[r2SCAN+rVV10] OH-terminated amorphous SiO2 (4.1 OH nm⁻²), band of the Si-O stretch of OH bonded to Si (mixed with the motion of the slab's own bonds; Si-O stretch of O bonded to Mo and Si; the higher in wavenumber of 2 such; 4 modes per cell) at the reacting site after the step O-H* + O-MoOCl3* → (O)2MoOCl2* + HCl (earlier: MoOCl4 binds at O-H and loses Cl as HCl), simulation cell of 1.5 nm² (remark: one small patch, and a learned potential made the glass; the product may have lower forms): average length of the stretching bonds = 1.611 angstrom, longitudinal Cartesian force constant between the bonded atoms = 29.5 eV/Å², fraction of the band's vibrational character from the assigned motion = 56 %